Calculated properties

crystal; symmetry; case; functional; remark; result
CaF2; Fm-3m; Ni substituting for Ca, 1 in 8; TASK; -; "net spin moment of the cell 2 μB; largest spin moment on one atom 1.820 μB"
Ru2NiCu; P4/mmm; Fe substituting for Cu, 1 in 9; r²SCAN; doubtful: the cells may be in different spin or electronic states, so their differences needn't come from the stated change; net spin moment of the cell 9.056 μB
CdZn5O6; C2/m; neutral Zn vacancy (site 3 of 3), 24-atom cell; LDA; doubtful: the moment doesn't fit the electron count, so bands are partly filled on this k-mesh; "net spin moment of the cell 1.798 μB; largest spin moment on one atom 0.148 μB"
thortveitite (scandium pyrosilicate); #12; substitutional germanium impurity at the scandium site (Ge_Sc), 1 in every 6 substituted; LDA; -; "net spin moment of the cell 1 μB; largest spin moment on one atom 0.249 μB"
tetragonal ZnAt2; #122; neutral antisite astatine on the zinc sublattice (At_Zn), 30 atoms/cell; r²SCAN; -; "net spin moment of the cell 3 μB; largest spin moment on one atom 0.990 μB"
Cd4Se3Te; Pc; Bi substituting for Te, 1 in 4; MS1; doubtful: the moment doesn't fit the electron count, so bands are partly filled on this k-mesh; "net spin moment of the cell 0.804 μB; largest spin moment on one atom 0.201 μB"
trigonal Ba2Bi2Se5; #164; neutral antisite bismuth on the selenium sublattice (Bi_Se) (next to 6 Ba), 36 atoms/cell; rVV10; -; net spin moment of the cell 0.933 μB
tetragonal Sr2NiTeO6; #87; neutral strontium vacancy (V_Sr), 30 atoms/cell; r²SCAN; "not the ground state; doubtful: the moment doesn't fit the electron count, so bands are partly filled on this k-mesh"; "net spin moment of the cell 7.867 μB; largest spin moment on one atom 1.846 μB"
hexagonal W3MoS2Se6; #187; substitutional arsenic impurity at the sulfur site (As_S), 1 in every 6 substituted; r²SCAN+D3(BJ); doubtful; "net spin moment of the cell 0.200 μB; largest spin moment on one atom 0.039 μB"
rhombohedral Mn3WO6; #148; substitutional molybdenum impurity at the tungsten site (Mo_W) (site 1 of 2), 1 in every 4 substituted; AK13; not the ground state; "net spin moment of the cell 60 μB; largest spin moment on one atom 4.582 μB; median energy of the optical transitions 3.615 eV"
Al2O3; Pbcn; H substituting for O (site 1 of 2), 1 in 24; PBEsol; -; "net spin moment of the cell 1 μB; largest spin moment on one atom 0.066 μB"
Li2MnSiO4; Pmn21; Fe substituting for Mn, 1 in 4; r²SCAN; -; "net spin moment of the cell 19 μB; largest spin moment on one atom 4.229 μB"
NaCl-type tin(II) selenide; -; substitutional niobium impurity at the tin site (Nb_Sn), with 25% niobium; SCAN+rVV10; -; "net spin moment of the cell 2.969 μB; largest spin moment on one atom 2.114 μB"
trigonal GaAl2As3; #156; substitutional germanium impurity at the arsenic site (Ge_As) (next to 1 Al and 3 Ga), 1 in every 12 substituted; r²SCAN+D3(BJ); doubtful; "net spin moment of the cell 0.477 μB; largest spin moment on one atom 0.051 μB"
monoclinic Hf2TiGeO8; #10; substitutional lanthanum impurity at the hafnium site (La_Hf), 1 in every 4 substituted; r²SCAN+D3(BJ); -; "net spin moment of the cell 1 μB; largest spin moment on one atom 0.846 μB"
monoclinic Na2HSI; #11; substitutional chlorine impurity at the sulfur site (Cl_S), 1 in every 8 substituted; r²SCAN; -; net spin moment of the cell 1 μB
cubic WN2 (tungsten dinitride); #227; substitutional vanadium impurity at the tungsten site, with 25% vanadium; BLYP; doubtful; "net spin moment of the cell 0.000 μB; largest spin moment on one atom 0.000 μB"
monoclinic As2Se3; P21/c; I substituting for Se (site 2 of 3), 1 in 24; r²SCAN+rVV10; -; "net spin moment of the cell 1 μB; largest spin moment on one atom 0.331 μB"
Li2MnF5; C2/c; neutral Li interstitial, 32-atom cell; r²SCAN; -; "net spin moment of the cell 1 μB; largest spin moment on one atom 4.301 μB"
rhombohedral In7NAs6; #160; neutral indium vacancy (V_In) (site 1 of 7), 42 atoms/cell; r²SCAN+D3(BJ); doubtful; net spin moment of the cell 1.007 μB
In3Ga3SSe5; -; substitutional zinc impurity at the gallium site (Zn_Ga) (next to 1 In, 2 S and 1 Se) in a sheet, 1 in every 9 substituted; PBEsol; -; "net spin moment of the cell 1 μB; largest spin moment on one atom 0.123 μB"
orthorhombic Ba2SrTi3O9; #35; neutral oxygen vacancy (V_O) (site 2 of 4), 30 atoms/cell; PBEsol; doubtful: the moment doesn't fit the electron count, so bands are partly filled on this k-mesh; "net spin moment of the cell 1.198 μB; largest spin moment on one atom 0.086 μB"
monoclinic CuHgF5; #12; substitutional silver impurity at the mercury site (Ag_Hg), 1 in every 4 substituted; r²SCAN+D3(BJ)-ATM; -; "net spin moment of the cell 1 μB; largest spin moment on one atom 1.130 μB"
rhombohedral La2CoCrO6; #148; neutral chromium vacancy (V_Cr), 40 atoms/cell; PBEsol; -; "net spin moment of the cell 6 μB; largest spin moment on one atom 1.891 μB"
tetragonal CrRuIr6; #123; substitutional silver impurity at the ruthenium site (Ag_Ru), 1 in every 4 substituted; r²SCAN; doubtful; net spin moment of the cell 6.712 μB
monoclinic Mo3VSe6Te2; #8; substitutional aluminum impurity at the molybdenum site (Al_Mo) (next to 6 Se), 1 in every 6 substituted; HSE12s; -; "net spin moment of the cell 4.731 μB; largest spin moment on one atom 1.639 μB"
monoclinic Ni5Cu7; #12; substitutional platinum impurity at the nickel site (Pt_Ni) (next to 10 Cu and 2 Ni), 1 in every 15 substituted; r²SCAN+rVV10; doubtful; net spin moment of the cell 5.311 μB
monoclinic CdZn7S6Te2; #8; substitutional antimony impurity at the tellurium site (Sb_Te) (next to 1 Cd and 3 Zn), 1 in every 4 substituted; AM05; doubtful; "net spin moment of the cell 0.329 μB; largest spin moment on one atom 0.127 μB"
hexagonal AuCoO2; #194; substitutional zinc impurity at the cobalt site (Zn_Co), 1 in every 8 substituted; BEEF-vdW; doubtful: the moment doesn't fit the electron count, so bands are partly filled on this k-mesh; "net spin moment of the cell 0.720 μB; largest spin moment on one atom 0.071 μB"
perovskite potassium tantalum oxide; -; substitutional silver impurity at the tantalum site (Ag_Ta), 1 in every 8 substituted; r²SCAN+D3(BJ)-ATM; doubtful; "net spin moment of the cell 0.000 μB; largest spin moment on one atom 0.000 μB"
tetragonal Mg6CdZnS8; #123; neutral magnesium vacancy (V_Mg) (site 2 of 3), 32 atoms/cell; PBEsol; doubtful: the moment doesn't fit the electron count, so bands are partly filled on this k-mesh; "net spin moment of the cell 1.455 μB; largest spin moment on one atom 0.144 μB"
monoclinic SrWO4 (strontium tungsten oxide); #15; substitutional zirconium impurity at the strontium site (Zr_Sr), 1 in every 4 substituted; PBEsol+SOC; doubtful: the moment doesn't fit the electron count, so bands are partly filled on this k-mesh; "net spin moment of the cell 0.885 μB; largest spin moment on one atom 0.527 μB; largest orbital moment on one atom, in size 0.102 μB"